Task: estimate the HSE06 result for a Pd-for-Ni substitution (PdNi) (next to 2 Co, 3 Ni and 6 Si) in Co3Ni3Si4 (Pmm2, #25) (1 in 12) (remark: doubtful: it includes the strain energy of another functional's geometry).
Answer: substitution energy -0.11 eV

Task: estimate the AM05 result for the ordered TlBr0.8I0.2(100) surface (C2/m, #12) (13.5 Å film).
Answer: ionisation energy 5.26 eV

Q: What does BEEF-vdW give for Ta2Zn3Al3 (Pmmm, #47)?
A: The N(E) within ~0.4 eV of E_F is 0.331 states/eV per atom.

Q: What does r2SCAN give for InGaAlN3 (Pmm2, #25)?
A: The lattice parameter a is 3.256 angstrom, the unit-cell parameter b is 3.257 angstrom, the c is 13.95 angstrom, the mass density is 5.689 g/cm3, the avg. NN distance r_NN is 1.966 angstrom and the average distance from N to its 4 nearest neighbors is 2.005 angstrom.

Task: estimate the LDA result for BaMgAu2Cd (C2, #5).
Answer: N(E) within ~0.4 eV of E_F 0.471 states/eV per atom

Q: What does rev-vdW-DF2 give for the Ba3SrPt3(11-20) surface (R-3, #148) (9.3 Å film)?
A: The workfunction is 2.70 eV.

Task: estimate the SevenNet-l3i5 (machine-learned potential) result for neutral antisite As on the Mn sublattice (AsMn) in RbMnAs (P4/nmm, #129) (24-atom cell, from the pure elements).
Answer: E_form 0.71 eV

Task: estimate the GAM result for a Ta-for-Zr substitution (TaZr) in Zr2TiSn (P4/mmm, #123) (1 in 16).
Answer: N(E) within ~0.4 eV of E_F 1.306 states/eV per atom

Q: What does PBEsol give for a Ti-for-Ga substitution (TiGa) in InGaAsSb (P3m1, #156) (1 in 9) (remark: doubtful: the moment doesn't fit the electron count, so bands are partly filled on this k-mesh)?
A: The total spin moment per cell is 0.750 μ_B and the highest spin moment of any atom is 0.589 μ_B.

Task: estimate the PBEsol result for the Zr3AuC(110) surface (Cmcm, #63) (6.5 Å film).
Answer: workfunction 3.21 eV

Task: estimate the LDA result for a neutral Zn vacancy (next to 6 Sc, 3 Zn and 2 Zr) in Sc2Zr3Zn2 (R3m) (28-atom cell, from the pure elements) (remark: doubtful: it includes the strain energy of another functional's geometry).
Answer: E_form 2.20 eV

Task: estimate the r²SCAN+SOC result for the ScTi2Ru3(110) surface (P4/mmm, #123) (8.7 Å film).
Answer: specific surface energy 2.56 J/m^2